At the HSE06+D3(BJ) level, the H interstitial near the amorphous HfO2/monolayer WS2 interface (0.4 Å into the monolayer WS2 from interface 1, bonded to 1 O at charge +1, bonded to 1 Hf at charge -1) (remark: one site in one model; a metastable level; its depth differs with its charge; this method missed its lab check; includes rebonding) shows an optical (0 → -1) transition level above the monolayer WS2 VBM of 1.99 eV, an ionic relaxation energy in charge state -1 after a vertical transition from charge state 0 of 1.36 eV and a configuration coordinate displacement ΔQ for the 0/-1 transition of 9.4 amu^½ Å.